Formula; System; Theory; Remark; Binding energy of the Ir 4f7/2 photoemission line (zero at the Fermi level, calibrated using one measured line) [eV]; XPS chemical shift of Ir 4f7/2 from the substrate component [eV]; Initial-state term of ΔE_B(Ir 4f7/2) relative to the substrate line [eV]; Ir 4f7/2 final-state shift vs. the substrate line [eV]
Ir(111)-(2×2) with 0.25 ML of O in fcc sites; "surface Ir atom (bonded to 9 Ir, and to C and Co of the adsorbate; 1.1 Å below the adsorbate-free surface's top heavy atom) beside reacted Co(CO)3(NO) (split into C2CoNO3 (on Ir) and CO (on Ir and O)), coverage 0.98 per nm²"; r2SCAN ΔSCF on r2SCAN+rVV10 geometries; "its lab check passed, but had no case like this; other products may be lower"; 60.65; -0.16; -0.33; 0.17